Simulation summary

DFT-PBEsol predicts that K₃In₂GaO₆ (space group C2/m) has a volume per atom of 13.6 Å^3/atom. GAM predicts that ScGe (space group Cmcm) has a volume per atom of 19.2 Å^3/atom. r²SCAN+D3(BJ) predicts that TiAs₂S₆ (space group R3) ((0001) plane strained biaxially by +0.75%) has a volume per atom of 23.9 Å^3/atom. DFT-PBEsol gives ScInGaN3 (space group P3m1) a volume per atom of 11.1 Å^3/atom. MACE-MPA-0 (machine-learned potential) predicts that AuSbO₄ (space group I-4) (remark: doubtful: it relaxed to a cell whose proportions differ from the given one's by over 8%) has a volume per atom of 16.7 Å^3/atom. MACE-MPA-0 (machine-learned potential) predicts that Hf2RhAu3 (space group P4mm) has a volume per atom of 18.1 Å^3/atom. vdW-DF3-opt1 predicts that BaBi₂Se₄ (space group R-3m) has a volume per atom of 30.1 Å^3/atom. DFT-r2SCAN gives SnHfGe₂ (space group P3m1) a volume per atom of 28.5 Å^3/atom. DFT (LDA) predicts that CaYCdAg (space group F-43m) has a volume per atom of 23.4 Å^3/atom. DFT-r2SCAN predicts that AuAg₄ (space group I4/m) (at p = 5 GPa) has a volume per atom of 16.6 Å^3/atom. DFT-r2SCAN predicts that MoGe (space group Pm-3m) has a volume per atom of 15.0 Å^3/atom. SevenNet-0 (machine-learned potential) predicts that Sr3AlPO3 (space group P63/mmc) has a volume per atom of 22.0 Å^3/atom.